## CH3CHI(ads) on I-precovered Rh(111) with an I areal density of 5.0 × 10^14 cm⁻², 1.01 nm² cell
rev-vdW-DF2 results
remark: this method missed its lab check on clean surfaces
ΔE_form with CH4, HI and H2 gases as the energy reference: 1.30 eV

## 3C-carborundum, Pt replacing Si (Pt_Si), 3C polytype, charge 0, spin 1, about Cs symmetry, nucleus: Si with 4 C at 1.84 to 1.88 Å, 3.13 Å from the atom with the most spin
HSE results
remark: the ground state is unsure; the isotropic part lacks core polarization
Si-29 contact hyperfine constant: 3.98 MHz
²⁹Si anisotropic hyperfine parameter b (with A∥ = a + 2b): 0.26 MHz